Calculated properties

* bare β-Si3N4(0001), N atom (bonded to 2 C and Ti) of intact adsorbed Ti(NMe2)4, coverage 0.67 per nm²: r²SCAN ΔSCF on r²SCAN+rVV10 geometries (remark: its lab check passed, but had no case like this; the surface is metastable, as it has a lower form; at best metastable, as a reacted form is lower) ΔBE_initial(N 1s) vs. substrate peak 2.47 eV
* Ru(0001), with a full layer of H in fcc hollows, N atom (in C10H31N5Ta, which has no bond to the surface; bonded to H, 2 C and Ta) of reacted Ta(NMe2)5 (turned into C10H31N5Ta (with H from the slab, with no bond to the surface)), coverage 0.99 per nm²: r²SCAN ΔSCF on r²SCAN+rVV10 geometries (remark: not checked against measurements; other products may be lower) initial-state part of the N 1s shift (relative to N bonded to 2 C and Ta in gaseous Ta(NMe2)5, a mean over 5 such atoms, after adding the adsorbate-free surface's work function) 3.90 eV
* fluorinated m-HfO2(001) with 7.6 bridging F/nm², N atom (bonded to N, and to Hf of the surface) of intact adsorbed N2, surface concentration Γ = 0.95 nm⁻²: r²SCAN ΔSCF on r²SCAN+rVV10 geometries (remark: not checked against measurements; one of several forms of this termination; the surface is metastable, as it has a lower form) N 1s core-level shift in the initial-state approximation (referenced to N bonded to N in gas-phase N2) 1.47 eV
* uncovered, distorted (100) face of TaN in its cubic phase, N atom (in C12H30N4W; bonded to 2 C and W) of reacted W(NtBu)2(NMe2)2 (split into C10H24N3W (on N and Ta) and C2H6N (on Ta)), surface concentration Γ = 0.65 nm⁻²: r²SCAN ΔSCF on r²SCAN+rVV10 geometries (remark: its lab check passed, but had no case like this; the thin slab distorts; the surface is metastable, as it has a lower form; the slab is probably too thin, so it may be 0.4 eV off; other products may be lower) ΔBE_initial(N 1s) vs. substrate peak -0.72 eV